formula & space group & system & functional & specific surface energy [J m-2] \\
\hline
As3Se4 & C2/m & (10-1) surface & r2SCAN+D4 & 0.28 \\